Simulation summary

an N vacancy with added H near the interface of Si3N4 on the polar faces of GaN, 1.2 Å into the amorphous Si3N4 from interface 1, the Ga face, (0001), of GaN against Si3N4 / HSE06 (remark: one site in one model; the passivant doesn't stay bonded at the defect; this method missed its lab check) / (+2/0) charge transition level above the VBM of GaN: 2.09 eV
N vacancy near the interface of SiO2 on polar GaN surfaces, 3.2 Å into the GaN from interface 2, the N face, (000-1), of GaN against SiO2, at a site bonded to 4 Ga / HSE06 (remark: one site in one model; this method missed its lab check) / (+1/-1) charge transition level above the VBM of GaN: 2.98 eV / trap depth below the GaN conduction band edge, +1/-1 transition: 0.24 eV / E_t − E_v (+1/-1), a-SiO2: 4.04 eV / (+1/-1) charge transition level below the CBM of amorphous SiO2: 3.43 eV